Simulation summary

Formula  System  Theory  Remark  Result
wurtzite GaN doped with 16.7% B on the cation sites  (0001) thin film under 0% biaxial strain, one quasirandom Ga40B8N48 supercell  r2SCAN+rVV10  not checked against measurements  a-axis lattice parameter 3.070 Å; unit-cell parameter c 5.040 Å
SiO2 on the (001) surface of relaxed Si0.5Ge0.5  O atom (bonded to 2 Si at 1.63 to 1.67 Å with an angle of 117°; 3.1 Å from the defect's centre; 0.4 Å into the amorphous SiO2 from the interface) at a Ge dangling bond (backed by two Si and one Ge) (charge +1; 1.7 Å into the Si0.5Ge0.5 from the interface) in a stack  HSE06 hybrid DFT  one small model of the interface; the alloy is an ordered stand-in  ground-state intrinsic atomic orbital (IAO) charge on the oxygen atom -0.89 e
O-terminated TiN(111) (1 ML of O on the sites of the next N layer, with H on one third of the O atoms)  Xe atom (no bond to the surface) of reacted XeF2 (split into Xe (with no bond to the surface) and 2 × F (on Ti)), θ = 1.08 nm⁻²  PBEsol ΔSCF on r2SCAN+rVV10 geometries  its lab check passed, but had no case like this; an idealized termination; other products may be lower; the hole is probably overscreened in this small cell  Xe 3d5/2 BE (vs. EF, one-point calibration to experiment) 671.32 eV
gaseous SeO2(OH)2  name: dihydroxodioxoselenium  r2SCAN-D4//ωB97X-D3(BJ)  not checked against measurements  vertical ionisation energy (VIE) 11.65 eV; adiabatic ionization energy 11.04 eV; vertical first electron affinity 0.23 eV; AEA 1.97 eV; E(neutral) − E(anion) at the anion's equilibrium geometry 3.59 eV
Pca21-phase Hf0.5Zr0.5O2 with scandium on 6.25% of its cation sites, 1.56% of its O sites vacant to compensate and a further 1.56% vacant without compensation  zero stress, single Hf15Zr15Sc2O62 SQS, homogeneous polarization switching via the tetragonal phase  HSE06 on r2SCAN+rVV10 geometries  -  calculated energy band gap (at the transition state) 2.2 eV
epsilon-CoSi  -  r2SCAN + Boltzmann transport with electron-phonon scattering  this method missed its lab check on Hall coefficients for a constant mean free path  295 K ordinary Hall coeff. (low field, − for electrons, + for holes) -159 ×10⁻¹⁰ m³/C; Hall mobility limited by electron-phonon scattering at T = 295 K 220 cm² V⁻¹ s⁻¹
Ir(111) slab with a p(2×2) array of O adatoms in threefold fcc positions (¼ monolayer)  Sn atom (bonded to 4 N, and to O and Ir of the surface) of intact adsorbed Sn(NMe2)4, θ = 0.98 nm⁻²  PBEsol ΔSCF on r2SCAN+rVV10 geometries  its lab check passed, but had no case like this; partly dissociated, with a bond stretched by over 18%; its calibration, in a metal, may not carry over  Sn 3d5/2 BE (vs. EF, one-point calibration to experiment) 485.23 eV
the reactant complex of the gas-phase abstraction Ir(EtCp)(cod) + H → Ir(cyclo[C(CH2CH2)CHCHCHCH])(cod) + H2  doublet; cod: 1,5-cyclooctadiene  ωB97X-D3(BJ)  -  C-H bond length (bond that breaks during the reaction) 1.10 Å; Mayer bond order of the reaction's scissile C–H bond 0.97; interatomic distance for the H-H bond made in the reaction 6.53 Å; MBO(H–H) for the bond made in the reaction 0.00
Zn and Zr co-doped wurtzite Al0.75Sc0.25N (8.33% and 8.33% of cation sites, respectively)  fully relaxed, single Al28Sc12Zr4Zn4N48 SQS, single domain  GGA-PBEsol  not checked against measurements  C11 281 GPa; C12 145 GPa; C13 131 GPa; C33 181 GPa; C44 88 GPa
isolated neutral P–Zn atom pair  lowest electronic state found, unrestricted calculation  scalar-relativistic r2SCAN  -  number of excess majority-spin electrons at a distance of 0.2 Å 1; number of excess majority-spin electrons at a distance of 0.25 Å 1; number of excess majority-spin electrons at a distance of 0.3 Å 1; number of excess majority-spin electrons at a distance of 0.35 Å 1; number of excess majority-spin electrons at a distance of 0.4 Å 1; number of excess majority-spin electrons at a distance of 0.45 Å 1
fluorosilicate glass (SiOF) with 7% F (modelled as Si36F8O68)  one Ar atom, at one cell's bottleneck, in a ring of 7 Si and 7 O atoms, centred 2.01 Å from the nearest atom of the undisturbed glass, closest contact Ar to O 2.72 Å, at the transition state  r2SCAN+rVV10  the glass is a bond-switching model  Bader effective charge of argon 0.00 e; largest single-atom displacement of the glass network 0.72 Å; glass strain energy 0.44 eV
amorphous multicomponent oxide with In, Ga and Zn cations in a mole ratio of 3:1:1  O atom (bonded to 2 In and 2 Zn; 3.28 Å from the defect) at an O vacancy (charge 0; the missing O was bonded to 3 In and 1 Ga; nearest metals In at 1.7 Å, Ga at 1.7 Å, In at 2.6 Å, In at 2.8 Å and In at 3.5 Å)  LAK on r2SCAN geometries  such values missed their lab check; a learned potential made the glass  nuclear quadrupole coupling constant C_Q of ¹⁷O 2.29 MHz